{"compound": "gas-phase dissociative ionization e⁻ + RhMe(CO)3 → Rh(CO)3⁺ + CH3 + 2 e⁻", "method": "r2SCAN-D4//ωB97X-D3(BJ)", "remark": "not checked against measurements", "thermochemical threshold energy at 0 K [eV]": 9.93}
{"compound": "gas-phase dissociative electron attachment e⁻ + SiMe3(StBu) → SiMe2(StBu)⁻ + CH3", "method": "ωB97M-V//ωB97X-D3(BJ)", "remark": "not checked against measurements", "thermochemical threshold energy at 0 K [eV]": 2.41}
{"compound": "the gas-phase dissociative electron attachment e⁻ + MoCl2(NH2) → MoCl(NH2)⁻ + Cl", "method": "PBE0-D3(BJ)//ωB97X-D3(BJ)", "remark": "not checked against measurements; a ground state's spin is unsure", "thermochemical threshold energy at 0 K [eV]": 3.05}
{"compound": "process Al(OAc)3(g) + e⁻ → Al(OAc)2(g) + OAc⁺(g, rearranged) + 2e⁻", "method": "ωB97M-V//ωB97X-D3(BJ)", "remark": "not checked against measurements", "thermochemical threshold energy at 0 K [eV]": 13.81}